We ran r²SCAN on the neutral Zn vacancy (site 2 of 4) in ordered ZnS$_{0.25}$Se$_{0.75}$ (space group Cm) (32-atom host supercell) and found that its mean outward shift of the defect site's first shell of neighbours is -0.099 Å and its largest shift of a host atom is 0.141 Å. When the neutral Sr vacancy in Sr$_{2}$Ag$_{3}$In$_{6}$ (space group P31m) (33-atom host supercell) is calculated with r²SCAN, the mean outward shift of the defect site's first shell of neighbours is -0.022 Å and the largest shift of a host atom is 0.231 Å. When the neutral Br vacancy in NaCl-type KBr (54-atom host supercell) is calculated with r²SCAN, the mean outward shift of the defect site's first shell of neighbours is -0.001 Å and the largest shift of a host atom is 0.003 Å. When the neutral In vacancy (site 5 of 5) in ordered InP$_{0.8}$Sb$_{0.2}$ (space group Cm) (30-atom host supercell) is calculated with r²SCAN, the mean outward shift of the defect site's first shell of neighbours is -0.157 Å and the largest shift of a host atom is 0.176 Å. When a neutral La-on-Pd antisite (site 1 of 3) in La2Pd4Zn3In (space group P-4m2) (30-atom cell) is calculated with r²SCAN, the mean outward shift of the defect site's first shell of neighbours is 0.297 Å and the largest shift of a host atom is 0.364 Å. We ran r²SCAN on the neutral Sc vacancy (site 1 of 2) in Sc$_{3}$HfPt$_{12}$ (space group P4/mmm) (32-atom host supercell) and found that its mean outward shift of the defect site's first shell of neighbours is -0.050 Å and its largest shift of a host atom is 0.130 Å. We ran r²SCAN on the neutral Se vacancy (site 2 of 2) in ordered ScSe$_{0.75}$S$_{0.25}$ (space group Cmmm) (32-atom host supercell) and found that its mean outward shift of the defect site's first shell of neighbours is -0.075 Å and its largest shift of a host atom is 0.082 Å. When neutral antisite Ag on the I sublattice (site 2 of 2) in AgGaBr$_{2}$I$_{2}$ (space group P1) (30-atom host supercell) is calculated with HSE06, the mean outward shift of the defect site's first shell of neighbours is -0.689 Å and the largest shift of a host atom is 0.950 Å. When neutral antisite Pd on the Mg sublattice (next to 7 Mg and 7 Pd) in Mg$_{4}$Pd$_{3}$ (space group R-3) (28-atom host supercell) is calculated with r²SCAN, the mean outward shift of the defect site's first shell of neighbours is -0.013 Å and the largest shift of a host atom is 0.168 Å. When the neutral Se vacancy in Pb$_{2}$Sn$_{2}$SeTe$_{3}$ (space group R-3m) (32-atom host supercell) is calculated with r²SCAN, the mean outward shift of the defect site's first shell of neighbours is -0.057 Å and the largest shift of a host atom is 0.095 Å. We ran r²SCAN on neutral antisite Sr on the Ca sublattice in Sr$_{2}$CaCu$_{2}$ (space group P4/mbm) (30-atom host supercell) and found that its mean outward shift of the defect site's first shell of neighbours is 0.046 Å and its largest shift of a host atom is 0.049 Å. We ran r²SCAN on the neutral Hf vacancy in Hf$_{2}$ZrTiO$_{8}$ (space group P-42m) (24-atom host supercell) and found that its mean outward shift of the defect site's first shell of neighbours is 0.278 Å and its largest shift of a host atom is 0.336 Å. When the neutral Zn vacancy (next to 8 La) in CaLa$_{2}$Zn$_{3}$ (space group P4/mmm) (24-atom host supercell) is calculated with r²SCAN, the mean outward shift of the defect site's first shell of neighbours is -0.029 Å and the largest shift of a host atom is 0.037 Å. When a neutral La vacancy defect (site 2 of 3) in La6OsI10 (space group #2) (34 atoms per supercell) is calculated with HSE06, the mean outward shift of the defect site's first shell of neighbours is 0.141 Å and the largest shift of a host atom is 0.386 Å. When the neutral Zn vacancy (site 3 of 3) in Mn$_{2}$Zn$_{5}$Ga (space group Pbam) (32-atom host supercell) is calculated with r²SCAN, the mean outward shift of the defect site's first shell of neighbours is -0.028 Å and the largest shift of a host atom is 0.076 Å. We ran r²SCAN on a neutral La vacancy defect in RbK2LaBr6 (space group #146) (40 atoms per supercell) and found that its mean outward shift of the defect site's first shell of neighbours is -0.301 Å and its largest shift of a host atom is 0.805 Å. When a neutral Rh-on-Ge antisite in Rh2Ga2Ge (space group P-3m1) (30-atom cell) is calculated with r²SCAN, the mean outward shift of the defect site's first shell of neighbours is 0.112 Å and the largest shift of a host atom is 0.203 Å. We ran r²SCAN on the neutral Pt vacancy (site 3 of 4) in Ta$_{2}$Pt$_{9}$Ag (space group P4/mmm) (24-atom host supercell) and found that its mean outward shift of the defect site's first shell of neighbours is -0.046 Å and its largest shift of a host atom is 0.084 Å. When the neutral Se vacancy (site 1 of 2) in Ga$_{2}$SSe$_{2}$ (space group Cc) (30-atom host supercell) is calculated with HSE06, the mean outward shift of the defect site's first shell of neighbours is -0.042 Å and the largest shift of a host atom is 0.700 Å. We ran r²SCAN on neutral antisite S on the Sn sublattice in VSn$_{3}$S$_{8}$ (space group R-3m) (24-atom host supercell) and found that its mean outward shift of the defect site's first shell of neighbours is -0.037 Å and its largest shift of a host atom is 0.363 Å. We ran r2SCAN+D3(BJ) on neutral antisite S on the Se sublattice (site 4 of 5) in Pt$_{5}$S$_{4}$Se$_{5}$Te (space group P3m1) (45-atom host supercell) and found that its mean outward shift of the defect site's first shell of neighbours is -0.048 Å and its largest shift of a host atom is 0.059 Å. When the neutral Zn vacancy (site 8 of 8) in ordered ZnS$_{0.375}$Te$_{0.625}$ (space group Pm) (32-atom host supercell) is calculated with r²SCAN, the mean outward shift of the defect site's first shell of neighbours is -0.161 Å and the largest shift of a host atom is 0.320 Å. When the neutral Pd vacancy in Ca$_{3}$Pd$_{4}$Al$_{4}$ (space group I-42m) (33-atom host supercell) is calculated with r²SCAN, the mean outward shift of the defect site's first shell of neighbours is -0.464 Å and the largest shift of a host atom is 1.603 Å. We ran r²SCAN on neutral antisite Ga on the P sublattice (site 4 of 7) in InGa$_{4}$Al$_{2}$P$_{7}$ (space group R3m) (42-atom host supercell) and found that its mean outward shift of the defect site's first shell of neighbours is 0.084 Å and its largest shift of a host atom is 0.128 Å. We ran r²SCAN on the neutral Se vacancy (next to 1 Ga and 3 V) in V$_{3}$FeGaSe$_{8}$ (space group R3m) (26-atom host supercell) (remark: doubtful) and found that its mean outward shift of the defect site's first shell of neighbours is -0.130 Å and its largest shift of a host atom is 0.511 Å. When the neutral N vacancy (site 1 of 2) in Zr$_{5}$C$_{2}$N$_{3}$ (space group I4/mmm) (50-atom host supercell) is calculated with r²SCAN, the mean outward shift of the defect site's first shell of neighbours is 0.070 Å and the largest shift of a host atom is 0.088 Å. When the neutral Ba vacancy in BaTiV$_{2}$O$_{8}$ (space group C2/m) (48-atom host supercell) is calculated with r²SCAN, the mean outward shift of the defect site's first shell of neighbours is 0.081 Å and the largest shift of a host atom is 0.363 Å. We ran r²SCAN on a neutral Pd vacancy in Ti2PdSi2 (space group P4/mbm) (30-atom cell) and found that its mean outward shift of the defect site's first shell of neighbours is -0.103 Å and its largest shift of a host atom is 0.104 Å. We ran r²SCAN on neutral antisite Ge on the Sn sublattice in SnGe$_{6}$ (space group R-3m) (42-atom host supercell) and found that its mean outward shift of the defect site's first shell of neighbours is -0.135 Å and its largest shift of a host atom is 0.150 Å. When a neutral Al-on-Pd antisite in PdCuZnAl (space group P4mm) (32-atom cell) is calculated with r²SCAN, the mean outward shift of the defect site's first shell of neighbours is 0.007 Å and the largest shift of a host atom is 0.093 Å. When the neutral Ge vacancy (site 2 of 3) in Sn$_{4}$Ge$_{3}$Si$_{5}$ (space group Pmm2) (24-atom host supercell) is calculated with r²SCAN, the mean outward shift of the defect site's first shell of neighbours is -0.477 Å and the largest shift of a host atom is 1.957 Å. When a neutral Zn-on-Rh antisite (4-fold site) in SrRh2Zn2 (space group I4/mmm) (30-atom cell) is calculated with r²SCAN, the mean outward shift of the defect site's first shell of neighbours is 0.052 Å and the largest shift of a host atom is 0.162 Å.